Simulation summary

Crystal, Space group, System, Functional, Result, measured
Ba2TlRbCl6, R3, -, hybrid DFT (HSE06), computed smallest direct gap 5.709 eV; hole mass (harmonic mean over directions) 7.010 m_e; shear modulus (Hill average) 5.60 GPa; Young's modulus (Hill average) 15.14 GPa; elastic constant C11 27.46 GPa; elastic constant C12 16.78 GPa, -
zinc selenide, -, under uniaxial strain of +3% in the [001] direction, evGW0@PBEsol, computed smallest direct gap 2.419 eV, "unstrained ZnSe (cubic, F-43m): band gap 2.8 eV"